At the LDA level, ordered Cs0.25K0.75H [I4/mmm] shows a Debye temperature ΘD from the average sound velocity of 234.5 K.

At the PBEsol level, Sn2Si7C [R3m] shows a Debye temperature ΘD from the average sound velocity of 435.6 K.